Calculated properties

| Compound | Symmetry | System | Theory | Result |
|---|---|---|---|---|
| NbSi3C2Ge2 | No. 8 | - | GFN1-xTB (tight binding) | volume 15 Å³/atom |
| FePtNi6 | No. 25 | +2% isotropic strain within the (010) plane | revPBE | density of states within about 0.2 eV of the Fermi level 1.275 states/eV per atom; spin polarisation near the Fermi level -71.28 %; largest spin moment on one atom 2.963 μB |